Calculated properties

- LiYAlB6 (010) surface in Pmma: r2SCAN vacuum work function 3.41 eV
- NbSi2P4 in R3m, (0001) surface: r²SCAN+D4 vacuum work function 5.59 eV